r²SCAN+rVV10 run on H/Ge(001)-(2×1), H-covered everywhere but the reaction site, reaction Ge2H6(g) → GeH3* + GeH3* (dissociative adsorption; GeH3 goes to the Ge atom and GeH3 to the Sn atom) at neighbouring atoms of two dimers in one row (bare Ge and bare Sn), surface supercell of 2.56 nm² finished: Ge–Ge distance for the bond formed in the reaction, in the product = 2.42 Å, length of the newly formed Ge-Sn bond in the product = 2.61 Å